DFT results

| Compound | Case | Functional | Remark | ¹⁷O NMR quadrupolar coupling parameter C_Q [MHz] |
|---|---|---|---|---|
| amorphous InGaZnO4 (cooled at 270 K/ps) | O atom (bonded to 3 Ga; 3.15 Å from the defect) at interstitial H (charge -1; as H on metal; nearest metals Zn at 1.7 Å, In at 1.9 Å, Ga at 2.9 Å, In at 3.1 Å and Ga at 3.5 Å) | LAK on r²SCAN geometries | such values missed their lab check; a learned potential made the glass; usually not the lowest form at this charge; includes a lasting rearrangement of the glass | 5.01 |